Computed values

- MgCdZnSe3 (space group Imm2), (010) surface, 4.2 Å film: SCAN+rVV10 (remark: doubtful: it includes the strain energy of another functional's geometry) surface formation energy 0.44 J/m²
- Pt8Ag (space group P-31m), (0001) surface, 6.8 Å film: DFT (LDA) (remark: doubtful: it includes the strain energy of another functional's geometry) surface formation energy 2.05 J/m²
- Bi<sub>2</sub>CoLa<sub>4</sub>(1 0 0) (space group I4/mmm), 7.4 Å film: DFT-HSE06 (remark: doubtful: it includes the strain energy of another functional's geometry) surface formation energy 0.74 J/m²
- AuLa<sub>2</sub>Si<sub>2</sub>Zn(11-20) (space group P-6m2), 8.5 Å film: PET-OMAD-S (machine-learned potential) surface formation energy 1.11 J/m²